According to r2SCAN on HSE06 geometries, substitutional Zn (ZnSi) in silicon (charge -1, spin 1/2, about Cs symmetry, nucleus: Si with 4 Si at 2.36 Å, 5.94 Å from the atom with the most spin, mean of 2 alike) (remark: the isotropic part lacks core polarization) has a ²⁹Si isotropic hyperfine coupling constant of -14.9 MHz and an axial component b of the ²⁹Si hyperfine tensor (A∥ = a + 2b) of -4.27 MHz.

At the transition-state theory on optB88-vdW//r2SCAN+rVV10 level, the reaction [C4H10O3P]* + Ru(tmm)(CO)3 → [C4H10O3P]Ru(tmm)(CO)2* + CO (Ru(tmm)(CO)3 = tricarbonyl(trimethylenemethane)ruthenium) at a full inhibitor layer of butylphosphonic acid (bound by BuPO3H2 + OH* → PC4H10O3* + H2O; 3.4 per nm²), less one molecule per cell, on amorphous TiO2 with 4.1 OH per nm² (1.46 nm² cell, gas at 10 Pa) (remark: not checked against measurements; a lower path may exist; a spectator ligand has slipped on or left its metal; from a constrained structure, not a true saddle; one patch of a glass that a learned potential made; the constraint may raise the top; the reference layer relaxed to a lower form; the true top may be higher; with estimated vibrations) shows a base-10 logarithm of the per-site net rate in s⁻¹ at 150 °C, assuming no competing reactions of -14.6, a base-10 logarithm of the per-site net rate in s⁻¹ at 250 °C, assuming no competing reactions of -12.0 and a base-10 logarithm of the per-site net rate in s⁻¹ at 350 °C, assuming no competing reactions of -10.2.

According to scalar-relativistic CCSD(T), a pair of neutral K and Ir atoms in vacuum (most stable electronic state found, E = 0 for the dissociated atoms) (remark: not checked against measurements) has a pair potential V(r) at r = 0.4 Å of 3882.9 eV, a pair potential V(r) at r = 0.45 Å of 2732.8 eV, a pair potential V(r) at r = 0.5 Å of 1970.8 eV, a pair potential V(r) at r = 0.6 Å of 1096.4 eV, a pair potential V(r) at r = 0.7 Å of 642.0 eV and a pair potential V(r) at r = 0.8 Å of 379.5 eV.

At the DFT (LDA) level, wurtzite-type GaN with zinc substituted on 8.33% and titanium on 8.33% of the cation sites (film orientation (0001), 0% biaxial strain, Ga40Zn4Ti4N48 simulation cell, one quasi-random structure) (remark: not checked against measurements) shows a clamped static relative permittivity perpendicular to the c axis of 10.71 and a static dielectric constant along c at fixed strain of 12.62.

At the transition-state theory on rev-vdW-DF2//r2SCAN+rVV10 level, the reaction H* + H* → H2(g) (recombinative desorption) at the two atoms of one dimer (Si-H and Ge-H) on otherwise Cl-covered Si(001) with a (2×1) reconstruction (2.36 nm² surface cell) (remark: r2SCAN+rVV10 missed its lab check on barriers; a higher saddle may lie on the way; other bonds change too; the surface rearranged as it relaxed) shows a lg(k/s⁻¹) at 400 °C of -1.2, a lg(k/s⁻¹) at 600 °C of 2.2, a lg(k/s⁻¹) at 800 °C of 4.3 and a lg(k/s⁻¹) at 1000 °C of 5.8.

According to hybrid DFT (HSE06), O at the P site of monolayer black phosphorus (free-standing) (remark: such sites, shapes and spins missed their lab check) has a total spin moment, charge state -1 of 0.0 Bohr magnetons, a shortest O–P bond length, charge state -1 of 1.65 Å and a Bader net charge on oxygen in charge state -1 of -1.57 e.

At the ωB97X-D3(BJ) level, the activated complex through which TaF5 and Al(CH3)3 exchange ligands in the gas phase to form Ta(CH3)F4 and Al(CH3)2F (singlet PES, step 2/2) shows a modulus of the imaginary frequency ω‡ of 100 1/cm and a total Hirshfeld charge of the reactant 1 fragment of -0.17 e.

At the r2SCAN ΔSCF on r2SCAN+rVV10 geometries level, a surface Al atom (bonded to 3 N, and to N of the adsorbate; 0.1 Å below the adsorbate-free surface's top heavy atom) beside intact adsorbed NF3 on bare AlN(10-10) surface (θ = 1.08 nm⁻²) (remark: its lab check passed, but had no case like this; its calibration, in a metal, may not carry over; at best metastable, as a reacted form is lower) shows an Al 2p3/2 core ionization energy (relative to the vacuum level of the surface with no adsorbate, calibrated using one experimental peak) of 78.32 eV.

At the RPBE on r2SCAN+rVV10 geometries level, Ru/InSe monolayer with one upper-face Se monovacancy (one Ru atom, no substrate) (remark: not checked against measurements; a trap on the path costs more to leave; from below, a trap on the path costs more to leave; assumes that the spin changes freely; leaving the opening costs more) shows an activation energy for passing through the sheet from above, starting from the landing site of 1.77 eV and an energy barrier for penetration through the sheet from below, measured from the landing site of 0.04 eV.

According to B3LYP-D4/C-PCM with 12 explicit outer waters, aqueous [AlCl(H2O)5]²⁺ (octahedral, singlet) has an average aluminum–chlorine bond length of 2.327 Å, a ⟨r(Al–OH2)⟩ of 1.912 Å, a number of solute–H···OH₂ hydrogen bonds to the outer waters of 10 and a number of HOH···solute hydrogen bonds from the outer waters of 0.00.

According to ωB97M-V//ωB97X-D3(BJ), the gas-phase dissociative ionization e⁻ + VO(OMe)3 → V(OMe)3 + O⁺ + 2 e⁻ (remark: not checked against measurements) has a thermochemical threshold Eth(0 K) of 19.59 eV.

At the transition-state theory on rev-vdW-DF2//r2SCAN+rVV10 level, bis(ethylcyclopentadienyl)ruthenium adsorbed on a full inhibitor layer of 1-octanethiol (bound by OctSH → C8H17S* + ½ H2; 6.1 per nm²), less one molecule per cell, on bare (111) face of copper (1.48 nm² slab cell, gas phase at 10 Pa) (remark: not checked against measurements; with estimated vibrations) shows a log10 of the equilibrium fractional coverage by the intact molecule at 250 °C, ignoring reactions of -9.6.